According to r2SCAN with HSE06's shift, Ge30Sn7Te63 glass (remark: a learned potential made the glass) has a RI at 1550 nm of 4.667.